First-principles data

## β-gallium selenide, nanosheet, 3-layer-thick film
PBE+D3(BJ) results
mean nearest-neighbour (NN) spacing: 2.461 Å
thickness d from the bottommost to the topmost atom: 20.77 Å
average interlayer spacing: 7.980 Å

## Heusler Ru2FeSn, (110) surface, film 6.5 angstroms in thickness
DFT (PBEsol) results
mean nearest-neighbour (NN) spacing: 2.584 Å
geometric slab thickness excluding atomic radii: 4.903 Å
smallest interatomic separation: 2.539 Å

## LaYC2I2 (Cm, #8), nanosheet, layer number N = 1
PBE+D3(BJ) results
mean nearest-neighbour (NN) spacing: 2.303 Å
thickness d from the bottommost to the topmost atom: 7.186 Å
cell length a: 3.977 Å
unit-cell edge length b: 7.389 Å

## In (Im-3m), (111) surface, 6.6 Å film
DFT (PBE) results
mean nearest-neighbour (NN) spacing: 3.207 Å
geometric slab thickness excluding atomic radii: 4.936 Å
smallest interatomic separation: 3.198 Å

## eta-AuSn4 (Ccce, #68), (001) surface, film 13.1 angstroms in thickness
DFT (PBE) results
mean nearest-neighbour (NN) spacing: 2.838 Å
geometric slab thickness excluding atomic radii: 12.14 Å
smallest interatomic separation: 2.754 Å

## beta-magnesium pyrophosphate (C2/m, #12), (110) surface, film 10.0 angstroms in thickness
DFT (PBEsol) results
mean nearest-neighbour (NN) spacing: 1.626 Å
geometric slab thickness excluding atomic radii: 9.094 Å
smallest interatomic separation: 1.522 Å

## ZrTi4N5 (C2/m, #12), (100) surface, film 4.4 angstroms in thickness
DFT (PBEsol) results
mean nearest-neighbour (NN) spacing: 1.932 Å
geometric slab thickness excluding atomic radii: 3.256 Å
smallest interatomic separation: 1.880 Å

## aluminum tantalate (I4_1md, #109), (110) surface, film 4.6 angstroms in thickness
DFT (PBE) results
mean nearest-neighbour (NN) spacing: 1.848 Å
geometric slab thickness excluding atomic radii: 4.254 Å
smallest interatomic separation: 1.828 Å

## HfTiSi2 (Pmc21), (110) surface, 9.0 Å film
DFT (PBEsol) results
mean nearest-neighbour (NN) spacing: 2.487 Å
geometric slab thickness excluding atomic radii: 7.727 Å
smallest interatomic separation: 2.350 Å

## CoNiSi4 (C2/m), (100) surface, 6.2 Å film
DFT (PBE) results
mean nearest-neighbour (NN) spacing: 2.290 Å
geometric slab thickness excluding atomic radii: 4.454 Å
smallest interatomic separation: 2.265 Å

## Zr4AgCu (C2/m, #12), (100) surface, film 17.1 angstroms in thickness
DFT (PBEsol) results
mean nearest-neighbour (NN) spacing: 2.844 Å
geometric slab thickness excluding atomic radii: 14.91 Å
smallest interatomic separation: 2.753 Å

## BaIr2P2 (I4/mmm), (101) surface, 11.3 Å film
DFT (PBEsol) results
mean nearest-neighbour (NN) spacing: 2.490 Å
geometric slab thickness excluding atomic radii: 10.47 Å
smallest interatomic separation: 2.227 Å

## HfPd2, (110) thin film, thickness ~10 Å, Zn replacing the outermost Pd atoms
DFT (PBE) results
mean nearest-neighbour (NN) spacing: 2.713 Å
thickness d from the bottommost to the topmost atom: 7.543 Å
substituent–host NN distance in the slab: 2.847 Å

## hafnium oxide (P4_2/nmc, #137), (100) surface, film 7.2 angstroms in thickness
DFT (PBE) results
mean nearest-neighbour (NN) spacing: 2.023 Å
geometric slab thickness excluding atomic radii: 5.688 Å
smallest interatomic separation: 2.008 Å

## bcc tantalum, (111) surface, film 10.4 angstroms in thickness
DFT (PBEsol) results
mean nearest-neighbour (NN) spacing: 2.721 Å
geometric slab thickness excluding atomic radii: 8.872 Å
smallest interatomic separation: 2.609 Å

## Pb2SSe (R3m), (11-20) surface, 4.2 Å film
DFT-LDA results
mean nearest-neighbour (NN) spacing: 2.707 Å
geometric slab thickness excluding atomic radii: 2.009 Å
smallest interatomic separation: 2.677 Å